DFT results

* BaSrSbCl (R3m): r²SCAN K_0 23 GPa
* H6SeSBr2 (R3m): HSE06+D3 K_0 12 GPa
* Fe2GeO5 (Cmcm, No. 63): rigid-ion Morse (force field) K_0 203 GPa
* Sr2PdTeO6 (C2/m): GGA-PBEsol K_0 118 GPa
* InGaB4As6 (Cm, No. 8): r²SCAN K_0 105 GPa
* Ba4Au3 (C2/m): r²SCAN K_0 21 GPa
* In6GaN7 (I-4m2, No. 119): PET-MAD-S 1.6 (machine-learned potential) K_0 144 GPa
* MgMnBi2S4Cl2 (C2/m): GGA-PBEsol (remark: not the ground state) K_0 44 GPa
* Sr4TeS3 (Pm-3m): GGA-PBEsol K_0 47 GPa
* Rh5CuAl6 (Immm, No. 71): SevenNet-l3i5 (machine-learned potential) K_0 180 GPa
* Li2AgAsSe2S2 (Fmm2): r²SCAN K_0 36 GPa
* VNiGa (P63/mmc, No. 194): GGA-PBEsol K_0 188 GPa
* PtGaAl4 (I41/amd, No. 141): GGA-PBEsol K_0 104 GPa
* Ca2LaY (P4mm, No. 99): PET-OMat-S (machine-learned potential) K_0 22 GPa
* CoPt3 (I4/mmm, No. 139): MACE-MPA-0 (machine-learned potential) K_0 253 GPa
* Na2BeGeCl6 (R3): r²SCAN K_0 17 GPa